Within HSE06 on r2SCAN geometries, an H atom (neighbours Zn at 1.75 Å (which has 3 O), Zn at 1.77 Å (3 O); nearest O at 2.56 and 2.71 Å) at an O vacancy with one H 2.1 Å away (charge 0; as H on metal; the missing O was bonded to 2 In and 1 Zn; the metals nearest to the vacant site are In at 2.1 Å, In at 2.1 Å, Zn at 2.4 Å, Zn at 3.6 Å and Zn at 3.6 Å) in InGaZnO₄ in a low-density amorphous state at 5.53 g/cm³ (remark: a learned potential made the glass; the structure isn't a minimum in HSE06; it may ionize in a larger cell; this form is never the stable one in HSE06) is found to have a net s spin on the atom (in its PAW sphere) of 0.015 electrons.